DFT results

[r2SCAN meta-GGA] Ge dangling bond back-bonded to three Ge atoms near the GeO2/Ge(001) interface, 1.5 Å into the Ge from interface 2, total charge 0, reaction: Ge-H → bare Ge + H in a nearby bond (remark: one path at one site in one model; may include a change elsewhere in the stack; more than one step, with one saddle converged; the products have a lower arrangement; only H's modes are counted, with one too many at the saddle; not checked against measurements): zero-point correction to the forward barrier (with hydrogen) = -0.033 eV, zero-point correction to the forward barrier (with deuterium) = -0.024 eV, zero-point correction to the reverse barrier (with hydrogen) = 0.010 eV, zero-point correction to the reverse barrier (with deuterium) = 0.007 eV, zero-point correction to the reaction energy (with hydrogen) = -0.043 eV, zero-point correction to the reaction energy (with deuterium) = -0.030 eV
[r2SCAN meta-GGA] near-interface oxygen vacancy in a-Al2O3/a-In3GaZn2O8, 0.4 Å into the amorphous Al2O3 from interface 1, total charge +1, reaction: H in the O vacancy → the vacancy + H on a nearby anion (remark: one path at one site in one model; only H's modes are counted; not checked against measurements): zero-point correction to the forward barrier (with hydrogen) = -0.046 eV, zero-point correction to the forward barrier (with deuterium) = -0.033 eV, zero-point correction to the reverse barrier (with hydrogen) = -0.166 eV, zero-point correction to the reverse barrier (with deuterium) = -0.117 eV, zero-point correction to the reaction energy (with hydrogen) = 0.120 eV, zero-point correction to the reaction energy (with deuterium) = 0.085 eV